First-principles data

acetic acid adsorbed on bare IrO2(110), coverage 0.83 per nm², reacted: split into C2H3O2 (on Ir) and H (on O), 1 O-H bond opened by r2SCAN+rVV10 (remark: this method missed its lab check; the thin slab distorts; other products may be lower) => reactive chemisorption energy, gas-phase reference (negative = exothermic) -3.93 eV
Br2 adsorbed on bare monoclinic HfO2(-111), coverage 0.76 per nm², reacted: split into Br (on Hf) and Br (on O), 1 Br-Br bond opened by ωB97M-V//r2SCAN+rVV10 (remark: not checked against measurements; other products may be lower) => reactive chemisorption energy, gas-phase reference (negative = exothermic) -1.27 eV
adsorbed HBr on amorphous Ta2O5 at an OH coverage of 4.7 groups per nm², coverage 0.79 per nm², reacted: split into Br (on Ta) and H (on O), 1 Br-H bond opened by r2SCAN+rVV10 (remark: not checked against measurements; one small patch, and a learned potential made the glass; the surface is metastable, as it has a lower form; other products may be lower) => reactive chemisorption energy, gas-phase reference (negative = exothermic) -1.45 eV
adsorbed HBr on bare Re(0001), coverage 0.95 per nm², reacted: split into Br (on Re) and H (on Re), 1 Br-H bond opened by r2SCAN+rVV10 (remark: this method missed its lab check; other products may be lower) => reactive chemisorption energy, gas-phase reference (negative = exothermic) -2.99 eV
adsorbed NF3 on bare Ni(111), coverage 1.20 per nm², reacted: split into NF (on Ni) and 2 × F (on Ni), 2 F-N bonds opened by vdW-DF2 (remark: the same calculation in r2SCAN+rVV10 missed its lab check; other products may be lower) => reactive chemisorption energy, gas-phase reference (negative = exothermic) -5.41 eV
acetic acid adsorbed on hydroxylated monoclinic ZrO2(-111), with 2.3 terminal OH, 2.3 bridging OH and 2.3 H2O per nm², coverage 0.75 per nm², reacted: split into C2H3O2 (on Zr) and H (on O), 1 O-H bond opened by HSE06-D3//r2SCAN+rVV10 (remark: not checked against measurements; other products may be lower) => reactive chemisorption energy, gas-phase reference (negative = exothermic) -1.83 eV
RuO4 on bare, buckled-dimer Si0.5Ge0.5(100) with p(2×2) periodicity, coverage 0.82 per nm², reacted: split into RuO (on Ge and Si), 2 × O (on Ge and Si) and O (on Si), 3 Ru-O bonds opened by HSE06-D3//r2SCAN+rVV10 (remark: the same calculation in r2SCAN+rVV10 missed its lab check; one random arrangement of the alloy; other products may be lower) => reactive chemisorption energy, gas-phase reference (negative = exothermic) -8.11 eV
SiH2Cl2 on GaN(0001) with 75% of the top-layer Ga atoms bonded to H, coverage 0.95 per nm², reacted: split into SiH2Cl (on Ga and H) and Cl (on Ga), 1 Si-Cl bond opened by HSE06-D3//r2SCAN+rVV10 (remark: not checked against measurements; the slab has an unscreened polarization field; other products may be lower) => reactive chemisorption energy, gas-phase reference (negative = exothermic) -1.39 eV
WF6 adsorbed on hydroxylated MgO(111), with 13.1 bridging OH per nm², coverage 1.09 per nm², reacted: split into WOF5 (with O from the surface, unbound) and F (on Mg), 1 W-F bond opened by RPBE-D3//r2SCAN+rVV10 (remark: not checked against measurements; other products may be lower) => reactive chemisorption energy, gas-phase reference (negative = exothermic) -2.28 eV
MoCl5 on an unpassivated rutile TiO2(110) surface, coverage 0.87 per nm², reacted: split into MoCl3 (on O and Ti) and 2 × Cl (on Ti), 2 Mo-Cl bonds opened by ωB97M-V//r2SCAN+rVV10 (remark: not checked against measurements; depends on the slab's thickness; other products may be lower) => reactive chemisorption energy, gas-phase reference (negative = exothermic) -3.30 eV
acetic acid adsorbed on bare β-Si3N4(10-10), coverage 0.76 per nm², reacted: split into C2H3O2 (on Si) and H (on N), 1 O-H bond opened by HSE06-D3//r2SCAN+rVV10 (remark: not checked against measurements; other products may be lower) => reactive chemisorption energy, gas-phase reference (negative = exothermic) -5.65 eV
MoCl5 adsorption on Si(100)-2×1 with a single F on each atom of every dimer, coverage 0.85 per nm², reacted: split into MoCl4 (on Si) and Cl (on Si), 1 Mo-Cl bond opened by rev-vdW-DF2//r2SCAN+rVV10 (remark: not checked against measurements; other products may be lower) => reactive chemisorption energy, gas-phase reference (negative = exothermic) -0.52 eV
ClF3/Cu2O(111), clean surface, coverage 0.81 per nm², reacted: split into Cl (on Cu) and 3 × F (on Cu), 3 Cl-F bonds opened by RPBE-D3//r2SCAN+rVV10 (remark: not checked against measurements; its spin isn't that in which it was relaxed; the gap nearly closes, so it's sensitive to the cell and method; distant slab atoms move, so it may depend on the cell's size; the surface is metastable, as it has a lower form) => reactive chemisorption energy, gas-phase reference (negative = exothermic) -6.75 eV
N* on Co(0001) with 1 ML H* in fcc hollows, coverage 1.19 per nm², reacted: NH (with H from the surface, on Co) by RPBE (remark: not checked against measurements; other products may be lower) => reactive chemisorption energy, gas-phase reference (negative = exothermic) -4.78 eV
MoCl5 adsorbed at a hydroxylated β-Ga2O3(010) surface with 5.8 singly coordinated and 5.8 bridging OH per nm², coverage 0.73 per nm², reacted: MoOCl5 (with O from the surface, on Ga) by RPBE-D3//r2SCAN+rVV10 (remark: not checked against measurements; other products may be lower) => reactive chemisorption energy, gas-phase reference (negative = exothermic) -2.45 eV
Cl2/AlN(10-10), clean surface, coverage 1.08 per nm², reacted: split into Cl (on Al) and Cl (on N), 1 Cl-Cl bond opened by rev-vdW-DF2//r2SCAN+rVV10 (remark: not checked against measurements; other products may be lower) => reactive chemisorption energy, gas-phase reference (negative = exothermic) -3.46 eV
XeF2 on fluorinated bixbyite Y2O3(111) (3.1 bridging F/nm²), coverage 0.52 per nm², reacted: split into Xe (on Y) and 2 × F (on Y), 2 Xe-F bonds opened by HSE06-D3//r2SCAN+rVV10 (remark: not checked against measurements; other products may be lower) => reactive chemisorption energy, gas-phase reference (negative = exothermic) -3.54 eV
O2 adsorbed on Ge(100)-(2×1), with one SH and one H on each dimer, and every SH on the same side of the row, coverage 0.78 per nm², reacted: 2 of its O on 1 Ge, inserted into a surface bond, and in the surface 1 Ge-Ge bond opened by RPBE-D3//r2SCAN+rVV10 (remark: not checked against measurements; other products may be lower) => reactive chemisorption energy, gas-phase reference (negative = exothermic) -1.11 eV
atomic N adsorbed on hydroxylated α-Al2O3(1-102), with 4.1 terminal OH and 4.1 bridging OH per nm², coverage 0.82 per nm², reacted: NH (with H from the surface, on Al and O) by HSE06-D3//r2SCAN+rVV10 (remark: not checked against measurements; other products may be lower) => reactive chemisorption energy, gas-phase reference (negative = exothermic) -2.42 eV
adsorbed AsH3 on bare Pd(111), coverage 0.95 per nm², reacted: split into As (on Pd) and 3 × H (on Pd), 3 As-H bonds opened by RPBE (remark: the same calculation in r2SCAN+rVV10 missed its lab check; other products may be lower) => reactive chemisorption energy, gas-phase reference (negative = exothermic) -3.14 eV
HfCp(NMe2)3 adsorbed on bare C54-TiSi2(001), coverage 0.64 per nm², reacted: split into HfC6H18N3 (on Si and Ti) and C5H5 (on Ti), 5 Hf-C bonds opened by r2SCAN+rVV10 (remark: not checked against measurements; the thin slab distorts; the surface is metastable, as it has a lower form; other products may be lower) => reactive chemisorption energy, gas-phase reference (negative = exothermic) -2.41 eV
XeF2 adsorbed on bare hexagonal La2O3(0001), coverage 0.83 per nm², reacted: split into Xe (on La) and 2 × F (on La), 2 Xe-F bonds opened by HSE06-D3//r2SCAN+rVV10 (remark: not checked against measurements; other products may be lower) => reactive chemisorption energy, gas-phase reference (negative = exothermic) -4.56 eV
CF2 on (2×2)-reconstructed GaAs(100) with one H per surface As dimer, coverage 0.78 per nm², reacted: its C on 2 As, inserted into a surface bond, and in the surface 1 As-As bond opened by RPBE-D3//r2SCAN+rVV10 (remark: not checked against measurements; other products may be lower) => reactive chemisorption energy, gas-phase reference (negative = exothermic) -1.62 eV
GeH4 adsorbed on bare Cu(100), coverage 0.99 per nm², reacted: split into GeH3 (on Cu) and H (on Cu), 1 Ge-H bond opened by r2SCAN+rVV10 (remark: this method missed its lab check) => reactive chemisorption energy, gas-phase reference (negative = exothermic) -1.52 eV